First-principles data

## Ga2ScN3 (space group P63mc)
PBEsol results
calculated maximum bandgap in the neighbourhood of the Fermi energy: 2.040 eV
calculated highest occupied to lowest unoccupied eigenvalue gap: 2.040 eV

## RbAu (space group Pm-3m)
r2SCAN+D4 results
calculated maximum bandgap in the neighbourhood of the Fermi energy: 0.482 eV
calculated highest occupied to lowest unoccupied eigenvalue gap: 0.482 eV

## beta-Ga2Se3
HSE06@PBE results
calculated maximum bandgap in the neighbourhood of the Fermi energy: 1.946 eV
calculated highest occupied to lowest unoccupied eigenvalue gap: 1.946 eV
lab value: band gap = 2.04 eV (β, 77 K, indirect, electroabsorption)

## LiNbO3-type ZnSnO3 (space group R3c), Al substituting for Sn, 1 in 8
HSE06 results
calculated maximum bandgap in the neighbourhood of the Fermi energy: 2.913 eV
calculated highest occupied to lowest unoccupied eigenvalue gap: 0.000 eV
net spin magnetic moment per cell: 1 μB
maximum site-projected spin moment: 0.132 μB
lab value: undoped ZnSnO3 (R3c): band gap = 3.4 eV